Q: What does a learned potential, harmonic, on a structure that the potential relaxed and DFT didn't give for pyrochlore Lu₂V₂O₇ in Fd3̄m, no. 227?
A: The minimum optical mode frequency at Γ from a machine-learning force field (MLFF, imaginary modes negative) is -54 cm-1, the highest zone-centre mode wavenumber from an ML force field neglecting LO/TO splitting is 788 cm-1, the lowest vibrational wavenumber among modes that double the unit cell (machine-learned force field, negative when imaginary) is -54 cm-1, the largest imaginary phonon frequency from a machine-learning potential (given as negative, 0 if none) is -54 cm-1 and the highest phonon frequency from a machine-learned interatomic potential is 809 cm-1.

Q: What does a learned potential, harmonic, on a structure that the potential relaxed and DFT didn't give for Gd₃GaO₆ in Cmc2₁, no. 36?
A: The minimum optical mode frequency at Γ from a machine-learning force field (MLFF, imaginary modes negative) is 74 cm-1, the highest zone-centre mode wavenumber from an ML force field neglecting LO/TO splitting is 667 cm-1, the lowest vibrational wavenumber among modes that double the unit cell (machine-learned force field, negative when imaginary) is 60 cm-1, the largest imaginary phonon frequency from a machine-learning potential (given as negative, 0 if none) is 0 cm-1, the highest phonon frequency from a machine-learned interatomic potential is 671 cm-1 and the mean phonon frequency ⟨ω⟩ (MLIP) is 318 cm-1.

Task: estimate the a learned potential, harmonic, on a structure that the potential relaxed and DFT didn't result for RbH3P2O6 in P-1.
Answer: minimum optical mode frequency at Γ from a machine-learning force field (MLFF, imaginary modes negative) 53 cm-1, highest zone-centre mode wavenumber from an ML force field neglecting LO/TO splitting 3154 cm-1, lowest vibrational wavenumber among modes that double the unit cell (machine-learned force field, negative when imaginary) 29 cm-1, largest imaginary phonon frequency from a machine-learning potential (given as negative, 0 if none) 0 cm-1, highest phonon frequency from a machine-learned interatomic potential 3198 cm-1 and mean phonon frequency ⟨ω⟩ (MLIP) 741 cm-1

Task: estimate the a learned potential, harmonic, on a structure that the potential relaxed and DFT didn't result for Hf₅ZnSb₃ in P6₃/mcm, no. 193.
Answer: minimum optical mode frequency at Γ from a machine-learning force field (MLFF, imaginary modes negative) 62 cm-1, highest zone-centre mode wavenumber from an ML force field neglecting LO/TO splitting 217 cm-1, lowest vibrational wavenumber among modes that double the unit cell (machine-learned force field, negative when imaginary) 45 cm-1, largest imaginary phonon frequency from a machine-learning potential (given as negative, 0 if none) 0 cm-1, highest phonon frequency from a machine-learned interatomic potential 221 cm-1 and mean phonon frequency ⟨ω⟩ (MLIP) 134 cm-1